First-principles data

| Crystal | Symmetry | System | Functional | Remark | Result |
|---|---|---|---|---|---|
| dipalladium silicide | #189 | one H atom captured by the Si monovacancy, the lowest of the inequivalent Si sites, H next to 3 Pd | r²SCAN+rVV10 on rescaled r²SCAN geometries | not checked against measurements | E<sub>b</sub> of interstitial H to the vacancy (no ZPE, E<sub>b</sub> > 0 for attraction) 0.80 eV; H–vacancy binding energy (relative to interstitial H, positive for attraction, with r2SCAN ZPE correction) 0.80 eV |
| aluminium | #225 | one hydrogen atom captured by a single vacancy, H next to 3 Al | PBEsol on rescaled r²SCAN geometries | - | E<sub>b</sub> of interstitial H to the vacancy (no ZPE, E<sub>b</sub> > 0 for attraction) 0.39 eV; H–vacancy binding energy (relative to interstitial H, positive for attraction, with r2SCAN ZPE correction) 0.40 eV |
| AlCTa<sub>2</sub> | #194 | one H atom captured by the Ta monovacancy, H next to 1 Al and 2 Ta | RPBE on rescaled r²SCAN geometries | not checked against measurements | E<sub>b</sub> of interstitial H to the vacancy (no ZPE, E<sub>b</sub> > 0 for attraction) 0.39 eV; H–vacancy binding energy (relative to interstitial H, positive for attraction, with r2SCAN ZPE correction) 0.33 eV |
| wolfram | #223 | one hydrogen atom captured by a single vacancy, the lowest of the inequivalent W sites, H next to 4 W | RPBE on rescaled r²SCAN geometries | - | E<sub>b</sub> of interstitial H to the vacancy (no ZPE, E<sub>b</sub> > 0 for attraction) 0.87 eV; H–vacancy binding energy (relative to interstitial H, positive for attraction, with r2SCAN ZPE correction) 0.96 eV |
| tantalum heminitride | #162 | one H atom captured by the Ta monovacancy, H next to 3 Ta and 1 N | r2SCAN | not checked against measurements | E<sub>b</sub> of interstitial H to the vacancy (no ZPE, E<sub>b</sub> > 0 for attraction) 0.73 eV; E<sub>b</sub> of interstitial H to the vacancy (with ZPE, E<sub>b</sub> > 0 for attraction) 0.65 eV |
| AlCTi<sub>2</sub> | #194 | one H atom captured by the C monovacancy, H next to 6 Ti | r2SCAN | not checked against measurements | E<sub>b</sub> of interstitial H to the vacancy (no ZPE, E<sub>b</sub> > 0 for attraction) 0.42 eV; E<sub>b</sub> of interstitial H to the vacancy (with ZPE, E<sub>b</sub> > 0 for attraction) 0.51 eV |
| RuSi | Pm-3m | H trapped at a vacancy of Ru, H next to 1 Ru and 4 Si | PBEsol on rescaled r²SCAN geometries | not checked against measurements | E<sub>b</sub> of interstitial H to the vacancy (no ZPE, E<sub>b</sub> > 0 for attraction) 0.97 eV; H–vacancy binding energy (relative to interstitial H, positive for attraction, with r2SCAN ZPE correction) 1.00 eV |
| ditantalum carbide | #164 | one H atom captured by the Ta monovacancy, H next to 3 Ta | RPBE on rescaled r²SCAN geometries | not checked against measurements | E<sub>b</sub> of interstitial H to the vacancy (no ZPE, E<sub>b</sub> > 0 for attraction) 0.77 eV; H–vacancy binding energy (relative to interstitial H, positive for attraction, with r2SCAN ZPE correction) 0.81 eV |
| osmium | #194 | one hydrogen atom captured by a single vacancy, H next to 3 Os | PBEsol on rescaled r²SCAN geometries | - | E<sub>b</sub> of interstitial H to the vacancy (no ZPE, E<sub>b</sub> > 0 for attraction) 0.94 eV; H–vacancy binding energy (relative to interstitial H, positive for attraction, with r2SCAN ZPE correction) 0.92 eV |
| niobium trialuminide | #139 | one H atom captured by the Nb monovacancy, H next to 4 Al | r2SCAN | not checked against measurements | E<sub>b</sub> of interstitial H to the vacancy (no ZPE, E<sub>b</sub> > 0 for attraction) 0.20 eV; E<sub>b</sub> of interstitial H to the vacancy (with ZPE, E<sub>b</sub> > 0 for attraction) 0.25 eV |
| Mo2C | Pbcn | H trapped at a vacancy of Mo, H next to 3 Mo and 1 C | r²SCAN+rVV10 on rescaled r²SCAN geometries | not checked against measurements | E<sub>b</sub> of interstitial H to the vacancy (no ZPE, E<sub>b</sub> > 0 for attraction) 0.38 eV; H–vacancy binding energy (relative to interstitial H, positive for attraction, with r2SCAN ZPE correction) 0.34 eV |
| dinickel silicide | #62 | one H atom captured by the Ni monovacancy, the lowest of the inequivalent Ni sites, H next to 2 Ni and 1 Si | RPBE on rescaled r²SCAN geometries | not checked against measurements; includes the vacancy's move to another kind of site | E<sub>b</sub> of interstitial H to the vacancy (no ZPE, E<sub>b</sub> > 0 for attraction) 0.34 eV; H–vacancy binding energy (relative to interstitial H, positive for attraction, with r2SCAN ZPE correction) 0.31 eV |
| trimolybdenum silicide | #223 | one H atom captured by the Si monovacancy, H next to 3 Mo | RPBE on rescaled r²SCAN geometries | not checked against measurements | E<sub>b</sub> of interstitial H to the vacancy (no ZPE, E<sub>b</sub> > 0 for attraction) 1.28 eV; H–vacancy binding energy (relative to interstitial H, positive for attraction, with r2SCAN ZPE correction) 1.39 eV |
| elemental tantalum | #229 | one hydrogen atom captured by a single vacancy, H next to 5 Ta | r2SCAN | - | E<sub>b</sub> of interstitial H to the vacancy (no ZPE, E<sub>b</sub> > 0 for attraction) 0.29 eV; E<sub>b</sub> of interstitial H to the vacancy (with ZPE, E<sub>b</sub> > 0 for attraction) 0.38 eV |
| AlNTi<sub>2</sub> | #194 | one H atom captured by the Al monovacancy, H next to 3 Ti | RPBE on rescaled r²SCAN geometries | not checked against measurements | E<sub>b</sub> of interstitial H to the vacancy (no ZPE, E<sub>b</sub> > 0 for attraction) 1.14 eV; H–vacancy binding energy (relative to interstitial H, positive for attraction, with r2SCAN ZPE correction) 1.13 eV |
| nickel monosilicide | #62 | one H atom captured by the Ni monovacancy, H next to 1 Ni and 1 Si | r2SCAN | not checked against measurements | E<sub>b</sub> of interstitial H to the vacancy (no ZPE, E<sub>b</sub> > 0 for attraction) 0.35 eV; E<sub>b</sub> of interstitial H to the vacancy (with ZPE, E<sub>b</sub> > 0 for attraction) 0.33 eV |